r2SCAN meta-GGA gives SrAl2O4 (P21) a root-mean-square displacement of strontium atoms along a at 298 K of 0.092 Å, a u_rms(Sr) along b at 298 K of 0.092 Å, a root-mean-square displacement of strontium along the c axis at 298 K of 0.089 Å, a root-mean-square displacement of aluminum atoms along a at 298 K of 0.070 Å, a u_rms(Al) along b at 298 K of 0.071 Å and a root-mean-square displacement of aluminum along the c axis at 298 K of 0.075 Å.
r2SCAN meta-GGA gives Sr2Si2O5(OH)2·H2O (Fdd2) a root-mean-square displacement of strontium atoms along a at 298 K of 0.084 Å, a u_rms(Sr) along b at 298 K of 0.088 Å, a root-mean-square displacement of strontium along the c axis at 298 K of 0.092 Å, a root-mean-square displacement of hydrogen atoms along a at 298 K of 0.161 Å, a u_rms(H) along b at 298 K of 0.151 Å and a root-mean-square displacement of hydrogen along the c axis at 298 K of 0.142 Å.
r2SCAN meta-GGA predicts that Y3RuO6 (R-3) has a root-mean-square displacement of yttrium along the c axis at 298 K of 0.066 Å, a root mean square atomic displacement (Y, ⊥ c, 298 K) of 0.061 Å, a root-mean-square displacement of ruthenium along the c axis at 298 K of 0.057 Å, a root mean square atomic displacement (Ru, ⊥ c, 298 K) of 0.050 Å, a root-mean-square displacement of oxygen along the c axis at 298 K of 0.079 Å and a root mean square atomic displacement (O, ⊥ c, 298 K) of 0.074 Å.
r2SCAN+U predicts that CuMnTe4O10 (P42/nbc) has a root-mean-square displacement of copper along the c axis at 298 K of 0.071 Å, a root mean square atomic displacement (Cu, ⊥ c, 298 K) of 0.112 Å, a root-mean-square displacement of manganese along the c axis at 298 K of 0.078 Å, a root mean square atomic displacement (Mn, ⊥ c, 298 K) of 0.104 Å, a root-mean-square displacement of tellurium along the c axis at 298 K of 0.079 Å and a root mean square atomic displacement (Te, ⊥ c, 298 K) of 0.094 Å.
r2SCAN+U gives Tutton's salt Rb2Ni(SO4)2·6H2O a root-mean-square displacement of oxygen atoms along a at 298 K of 0.158 Å, a u_rms(O) along b at 298 K of 0.153 Å and a root-mean-square displacement of oxygen along the c axis at 298 K of 0.155 Å.
r2SCAN+rVV10 gives BaY2Te4 (Cmcm) a root-mean-square displacement of tellurium atoms along a at 298 K of 0.103 Å, a u_rms(Te) along b at 298 K of 0.117 Å and a root-mean-square displacement of tellurium along the c axis at 298 K of 0.126 Å.
r2SCAN+U predicts that Cs2NaMnF6 (C2/m) has a root-mean-square displacement of cesium atoms along a at 298 K of 0.124 Å, a u_rms(Cs) along b at 298 K of 0.123 Å, a root-mean-square displacement of cesium along the c axis at 298 K of 0.134 Å, a root-mean-square displacement of sodium atoms along a at 298 K of 0.117 Å, a u_rms(Na) along b at 298 K of 0.121 Å and a root-mean-square displacement of sodium along the c axis at 298 K of 0.112 Å.
r2SCAN meta-GGA gives Cs2HfGe3O9 (P63/m) a root-mean-square displacement of cesium along the c axis at 298 K of 0.124 Å, a root mean square atomic displacement (Cs, ⊥ c, 298 K) of 0.127 Å, a root-mean-square displacement of hafnium along the c axis at 298 K of 0.064 Å, a root mean square atomic displacement (Hf, ⊥ c, 298 K) of 0.076 Å, a root-mean-square displacement of germanium along the c axis at 298 K of 0.077 Å and a root mean square atomic displacement (Ge, ⊥ c, 298 K) of 0.073 Å.
r2SCAN meta-GGA gives NdTeF (P4/nmm) a root-mean-square displacement of neodymium along the c axis at 298 K of 0.091 Å, a root mean square atomic displacement (Nd, ⊥ c, 298 K) of 0.078 Å, a root-mean-square displacement of tellurium along the c axis at 298 K of 0.093 Å, a root mean square atomic displacement (Te, ⊥ c, 298 K) of 0.080 Å, a root-mean-square displacement of fluorine along the c axis at 298 K of 0.095 Å and a root mean square atomic displacement (F, ⊥ c, 298 K) of 0.113 Å.
r2SCAN meta-GGA predicts that La3FeGaS7 (P63) has a root-mean-square displacement of lanthanum along the c axis at 298 K of 0.107 Å, a root mean square atomic displacement (La, ⊥ c, 298 K) of 0.093 Å, a root-mean-square displacement of iron along the c axis at 298 K of 0.101 Å, a root mean square atomic displacement (Fe, ⊥ c, 298 K) of 0.113 Å, a root-mean-square displacement of gallium along the c axis at 298 K of 0.083 Å and a root mean square atomic displacement (Ga, ⊥ c, 298 K) of 0.100 Å.
r2SCAN meta-GGA gives MgZr4O9 (C2/m) a root-mean-square displacement of magnesium atoms along a at 298 K of 0.080 Å, a u_rms(Mg) along b at 298 K of 0.089 Å, a root-mean-square displacement of magnesium along the c axis at 298 K of 0.073 Å, a root-mean-square displacement of zirconium atoms along a at 298 K of 0.062 Å, a u_rms(Zr) along b at 298 K of 0.057 Å and a root-mean-square displacement of zirconium along the c axis at 298 K of 0.058 Å.
r2SCAN+rVV10 predicts that Y2SnSe4 (C2/m) has a root-mean-square displacement of yttrium atoms along a at 298 K of 0.128 Å, a u_rms(Y) along b at 298 K of 0.095 Å, a root-mean-square displacement of yttrium along the c axis at 298 K of 0.093 Å, a root-mean-square displacement of tin atoms along a at 298 K of 0.148 Å, a u_rms(Sn) along b at 298 K of 0.137 Å and a root-mean-square displacement of tin along the c axis at 298 K of 0.143 Å.
r2SCAN meta-GGA gives Y6SeO12 (R-3) a root-mean-square displacement of yttrium along the c axis at 298 K of 0.064 Å, a root mean square atomic displacement (Y, ⊥ c, 298 K) of 0.065 Å, a root-mean-square displacement of selenium along the c axis at 298 K of 0.054 Å, a root mean square atomic displacement (Se, ⊥ c, 298 K) of 0.054 Å, a root-mean-square displacement of oxygen along the c axis at 298 K of 0.074 Å and a root mean square atomic displacement (O, ⊥ c, 298 K) of 0.076 Å.
r2SCAN+U predicts that Ba2CaCuMn2F14 (C2/c) has a root-mean-square displacement of copper atoms along a at 298 K of 0.102 Å, a u_rms(Cu) along b at 298 K of 0.089 Å, a root-mean-square displacement of copper along the c axis at 298 K of 0.083 Å, a root-mean-square displacement of manganese atoms along a at 298 K of 0.086 Å, a u_rms(Mn) along b at 298 K of 0.083 Å and a root-mean-square displacement of manganese along the c axis at 298 K of 0.086 Å.
r2SCAN+rVV10 predicts that GeAsP (P21) has a root-mean-square displacement of phosphorus atoms along a at 298 K of 0.094 Å, a u_rms(P) along b at 298 K of 0.094 Å and a root-mean-square displacement of phosphorus along the c axis at 298 K of 0.129 Å.
r2SCAN+U gives Ni(VO)2(PO4)2·4H2O (I4/m) a root-mean-square displacement of phosphorus along the c axis at 298 K of 0.088 Å, a root mean square atomic displacement (P, ⊥ c, 298 K) of 0.066 Å, a root-mean-square displacement of oxygen along the c axis at 298 K of 0.100 Å and a root mean square atomic displacement (O, ⊥ c, 298 K) of 0.110 Å.
r2SCAN meta-GGA gives Ca2BiAlO6 (P21/c) a root-mean-square displacement of aluminum atoms along a at 298 K of 0.064 Å, a u_rms(Al) along b at 298 K of 0.063 Å, a root-mean-square displacement of aluminum along the c axis at 298 K of 0.061 Å, a root-mean-square displacement of oxygen atoms along a at 298 K of 0.079 Å, a u_rms(O) along b at 298 K of 0.080 Å and a root-mean-square displacement of oxygen along the c axis at 298 K of 0.080 Å.
r2SCAN+U gives CaTi4O8 (P-1) a root-mean-square displacement of oxygen atoms along a at 298 K of 0.073 Å, a u_rms(O) along b at 298 K of 0.073 Å and a root-mean-square displacement of oxygen along the c axis at 298 K of 0.087 Å.
r2SCAN+U predicts that NiPt(BO3)2 (R-3) has a root-mean-square displacement of nickel along the c axis at 298 K of 0.065 Å, a root mean square atomic displacement (Ni, ⊥ c, 298 K) of 0.059 Å, a root-mean-square displacement of platinum along the c axis at 298 K of 0.052 Å, a root mean square atomic displacement (Pt, ⊥ c, 298 K) of 0.043 Å, a root-mean-square displacement of boron along the c axis at 298 K of 0.071 Å and a root mean square atomic displacement (B, ⊥ c, 298 K) of 0.058 Å.
r2SCAN+rVV10 predicts that MgZn2Te3 (Cc) has a root-mean-square displacement of tellurium atoms along a at 298 K of 0.114 Å, a u_rms(Te) along b at 298 K of 0.113 Å and a root-mean-square displacement of tellurium along the c axis at 298 K of 0.117 Å.
r2SCAN+rVV10 predicts that Mg3SnTe4 (P2/c) has a root-mean-square displacement of magnesium atoms along a at 298 K of 0.138 Å, a u_rms(Mg) along b at 298 K of 0.133 Å, a root-mean-square displacement of magnesium along the c axis at 298 K of 0.138 Å, a root-mean-square displacement of tin atoms along a at 298 K of 0.121 Å, a u_rms(Sn) along b at 298 K of 0.115 Å and a root-mean-square displacement of tin along the c axis at 298 K of 0.121 Å.
r2SCAN+rVV10 gives BaAgBiSe3 (P21/m) a root-mean-square displacement of bismuth atoms along a at 298 K of 0.117 Å, a u_rms(Bi) along b at 298 K of 0.109 Å, a root-mean-square displacement of bismuth along the c axis at 298 K of 0.122 Å, a root-mean-square displacement of selenium atoms along a at 298 K of 0.119 Å, a u_rms(Se) along b at 298 K of 0.102 Å and a root-mean-square displacement of selenium along the c axis at 298 K of 0.109 Å.
r2SCAN meta-GGA predicts that high-pressure clinoenstatite (MgSiO3) (C2/c) has a root-mean-square displacement of oxygen atoms along a at 298 K of 0.071 Å, a u_rms(O) along b at 298 K of 0.073 Å and a root-mean-square displacement of oxygen along the c axis at 298 K of 0.069 Å.
r2SCAN+rVV10 gives CdBeTe2 (Pna21) a root-mean-square displacement of tellurium atoms along a at 298 K of 0.106 Å, a u_rms(Te) along b at 298 K of 0.103 Å and a root-mean-square displacement of tellurium along the c axis at 298 K of 0.101 Å.